First-principles data

LAK on r2SCAN geometries run on amorphous InGaZnO4 generated with a cooling rate of 270 K/ps, Zn atom (bonded to 4 O at 1.95 to 2.08 Å), defect-free, quenched sample 2 (remark: such values missed their lab check; a learned potential made the glass) finished: QCC C_Q for Zn-67 = 24.3 MHz